Computed values

r²SCAN run on MgPd3Sn2 (C2/m) finished: mean Bader basin volume (Mg) = 6.6 Å³, mean Bader basin volume (Pd) = 21.1 Å³, mean Bader basin volume (Sn) = 21.5 Å³
r²SCAN run on Pd6Sn2Sb (P-62m, no. 189) finished: states at the Fermi level per eV per atom of its element (Pd 4d) = 0.13, states at the Fermi level per eV per atom of its element (Sn 5s) = 0.052, states at the Fermi level per eV per atom of its element (Sn 5p) = 0.27, states at the Fermi level per eV per atom of its element (Sb 5s) = 0.040, states at the Fermi level per eV per atom of its element (Sb 5p) = 0.30
r²SCAN+rVV10 run on RbSn4S8 (C2/m), 119Sn Mössbauer spectrum finished: mean isomer shift against CaSnO3 or SnO2 = 1.48 mm/s
r²SCAN run on Sr2InIrO6 (Fm-3m, no. 225) finished: formation energy = -2.03 eV/atom
r²SCAN run on Na3U2PuN6 (C2/m, no. 12) finished: nearest neighbours (U–N) = 2.17 Å, nearest neighbours (Pu–N) = 2.33 Å, nearest neighbours (Na–N) = 2.59 Å
r²SCAN run on LaCu3Zn2 (P6/mmm) finished: field gradient Vzz (La) = 3.77 ×10²¹ V/m², field gradient's asymmetry (La) = 0.00, quadrupole coupling size (La) = 18.8 MHz, highest NQR line (La) = 4.02 MHz, field gradient Vzz (Cu) = 2.08 ×10²¹ V/m², field gradient's asymmetry (Cu) = 0.40
r²SCAN run on Mg2Cu4Al3 (Cmce, no. 64) finished: colour CIELAB (L*) = 81, colour CIELAB (a*) = 8, colour CIELAB (b*) = -6, colour CIELAB (C*) = 10
r²SCAN+rVV10 shifted to the HSE06 gap run on Ba2Sb2O2Se3 (C2/m, no. 12) finished: refractive index at 589 nm (along c) = 2.38, refractive index at 589 nm (perpendicular to the bc plane) = 3.99, refractive index at 589 nm (along b) = 5.70